First-principles data

crystal & space group & theory & result \\
\hline
NaSiH$_3$ & P6$_3$mc & DFT (r2SCAN) & density 1.01 g/cm³; cohesive energy 2.60 eV/atom \\
ordered Zr$_{0.5}$Ti$_{0.5}$Ni$_3$ & R$\bar{3}$m & DFT (r2SCAN) & net magnetic moment 0.00 μB per atom \\
Li$_7$Np$_2$N$_6$ & Cmmm & DFT (r2SCAN) & theoretical band gap 0.00 eV \\
Ag$_3$GeS$_3$ & R$\bar{3}$ & DFT (PBE) & volume 27.1 Å³ per atom \\
Cs$_3$InSn$_4$ & Pmn2$_1$ & DFT (r2SCAN) & volume 49.1 Å³ per atom \\
Co3CrO4(OH)4 & P212121 & r2SCAN+rVV10 & density 5.41 g/cm³; energy above competing phases 44 meV/atom; cohesive energy 4.60 eV/atom \\
Er$_2$MgSe$_4$ & Fd$\bar{3}$m & DFT (PBE) & formation energy -1.70 eV per atom \\
Zr$_2$MnGe$_2$ & P4/mbm & DFT (r2SCAN) & largest atomic moment 3.61 μB; magnetisation 0.36 T; size of the spin polarisation at Fermi level 42 %; lead of parallel spins over the best other order 7.1 meV per magnetic atom \\